DFT results

Q: What does r2SCAN+rVV10 give for initially bare amorphous-phase HfO₂ with 10.0 × 10¹⁴ S atoms/cm² incorporated in place of O (periodic surface cell, 1.20 nm² in area) (remark: a rebuilt layer, which a real surface needn't reach; one patch of a glass that a learned potential made; the slab may be too thin)?
A: The shift of the vacuum level from the unmodified surface (against the potential deep in the slab) is 1.49 eV.